Simulation summary

the reduction half-reaction of [CeF₃(H₂O)₅]⁺ in aqueous solution, [CeF₃(H₂O)₅]⁺ + e⁻ → [CeF₃(H₂O)₄] + H₂O was studied in PBE0-D3(BJ)/SMD//B3LYP-D4 with no outer waters and a literature proton hydration energy (remark: the same calculation in ωB97M-V/SMD missed its lab check; the method's mean absolute error on like measurements is 0.38 V), where its standard-state reduction potential referenced to SHE equals 1.03 V.